[r²SCAN+U+rVV10] MnIn6Cl8 [R-3]: volume = 28.8 Å³/atom
[r2SCAN] GaNi2Mg3 [Fd-3m]: interband ε2 (3 eV) = 15, interband ε2 (5 eV) = 4.1
[r2SCAN] Zn3Cu2Sr [Cmcm]: volume = 17.6 Å³/atom
[r²SCAN+rVV10] Rb3Ce2ScS6 [C2/m]: electrons per atom (filled shells, Rb 4p) = 6.0, band centre from the valence band top (filled shells, Rb 4p) = -12.05 eV, electrons per atom (filled shells, Ce 5d) = 1.7, electrons per atom (filled shells, Ce 4f) = 1.2, band centre from the valence band top (filled shells, Ce 4f) = -0.35 eV, electrons per atom (filled shells, Sc 3d) = 1.5